Formula  Case  Method  Remark  Activation energy relative to the initial point of the path [eV]  Transition state energy with respect to the isolated reactants [eV]  Reverse activation barrier Ea(rev) [eV]  Effective energy barrier (largest climb from any state to any later state on the path) [eV]
α-cristobalite SiO2(101) with 4.9 single silanols per nm²  reaction O-SiH(NMe2)2* + O3 → O-SiH(NMe2)(NMeCH2-OOOH)* (oxidant's insertion; following O-H* + SiH(NMe2)3 → O-SiH(NMe2)2* + HNMe2; the grafted Si is bonded to one O of the surface), 1.63 nm² cell  RPBE//r2SCAN+rVV10  not checked against measurements; a higher saddle may lie on the way; one determinant describes ozone poorly; the saddle covers only a later part of the step; the saddle may be that of another motion  0.13  -0.54  0.81  0.13